La2RuPd (space group Fm-3m) / HSE06 / density of states within about 0.2 eV of the Fermi level 0.488 states/eV per atom / mean Fermi velocity 4.756 10⁵ m/s